CCSD(T) with measured sublimation enthalpies gives the reaction MoCp2Cl2(g) + 5/7 (CH3)3CNH2(g) → Mo(s) + 16/7 CpH(g) + 5/7 CH3CN(g) + 2 HCl(g) a reaction enthalpy ΔH at T = 298 K of 2.68 eV.
ωB97M-V with measured sublimation enthalpies gives the reaction Cu(hfac)(cod)(g) + 21/4 N2O(g) → Cu(s) + cod(g) + 5/4 CF4(g) + 7/2 CO2(g) + 1/4 CO(g) + 21/4 N2(g) + HF(g) (cod: 1,5-cyclooctadiene, hfac: hexafluoroacetylacetonate) (remark: this method missed its lab check) a reaction enthalpy ΔH at T = 298 K of -17.29 eV.
ωB97M-V with measured sublimation enthalpies and rev-vdW-DF2's formation energy of the solid gives the reaction 2 Ni(EtCp)2(g) + 3/2 [AlCl3]2(g) + 5/2 H2(g) → Ni2Al3(s) + 4 cyclo[C(CHCH3)CHCHCHCH](g) + 9 HCl(g) (remark: this method missed its lab check) a reaction enthalpy ΔH at T = 298 K of 11.50 eV.
ωB97M(2) with measured sublimation enthalpies and rev-vdW-DF2's formation energy of the solid predicts that the reaction TiCpCl3(g) + 7 SiH3Cl(g) → TiSi2(s) + CpH(g) + 5 SiCl2(g) + 10 H2(g) (remark: the same calculation in ωB97M-V missed its lab check) has a reaction enthalpy ΔH at T = 298 K of 7.47 eV.
ωB97M-V with measured sublimation enthalpies predicts that the reaction CoCp(CO)2(g) + 9/2 chd(g) → Co(s) + 9/2 C6H6(g) + 5/2 C2H4(g) + 2 CO(g) + 2 H2(g) (chd: 1,3-cyclohexadiene) (remark: this method missed its lab check) has a reaction enthalpy ΔH at T = 298 K of -1.26 eV.
CCSD(T) with measured sublimation enthalpies predicts that the gas–solid reaction PtF6(g) + 3 H2O(g) → Pt(s) + 3/2 O2(g) + 6 HF(g), written per PtF6 molecule has a reaction enthalpy ΔH at T = 298 K of -3.98 eV.
ωB97M-V with measured sublimation enthalpies and rev-vdW-DF2's formation energy of the solid gives the reaction ScCp2Cl(g) + 2 SiH4(g) → ScSi(s) + 2 CpH(g) + SiH3Cl(g) + 3/2 H2(g) (remark: this method missed its lab check) a reaction enthalpy ΔH at T = 298 K of 1.70 eV.